Calculated properties

monoclinic LaZrCo2SiGe (space group P2/c), superlattice period 2 + 2 | DFT (r2SCAN) | average distance from Ge to its 4 nearest neighbors: 2.567 angstrom | average distance from Si to its 4 nearest neighbors: 2.391 angstrom
monoclinic HfZrNi2Si2Ge2 (space group Pm), superlattice period 2 + 2 | DFT (r2SCAN) | average distance from Ge to its 4 nearest neighbors: 2.526 angstrom | average distance from Si to its 4 nearest neighbors: 2.441 angstrom
monoclinic Cu2GeS3 | DFT-PBEsol | average distance from Ge to its 4 nearest neighbors: 2.280 angstrom
orthorhombic SiGeO4 (space group P2221), superlattice period 4 + 4 | hybrid DFT (HSE06) | average distance from Ge to its 4 nearest neighbors: 1.732 angstrom